Computed values

Within VASP (PBE-D3), ATO-type SiO2 at 345 K and 1 bar (20% Xe in Kr, emptied to 0.02 bar) is found to have a gravimetric working capacity of 0.548 mmol/g.